First-principles data

Within rev-vdW-DF2, Ta(CH3O)4(ads) → Ta(CH3O)3(ads) + CH3O(ads) on Al3Ta(110) with Al termination is found to have a Ta-O separation at the saddle point for the dissociating bond of 3.21 Å, a rigid-slab imaginary frequency at the first-order saddle point, given as a positive number of 129 1/cm, a net Bader charge of the adsorbate at the transition state of -1.86 e and a ΔE_ZPE‡ for the forward reaction of -0.04 eV.
Ta(CH3OH)(NH2)* → Ta(NH2)* + CH3OH* on the N-terminated ε-TaN(10-11) surface was studied in rev-vdW-DF2, where its Ta-O separation at the saddle point for the dissociating bond equals 3.22 Å, its rigid-slab imaginary frequency at the first-order saddle point, given as a positive number equals 119 1/cm, its net Bader charge of the adsorbate at the transition state equals 0.74 e and its ΔE_ZPE‡ for the forward reaction equals -0.07 eV.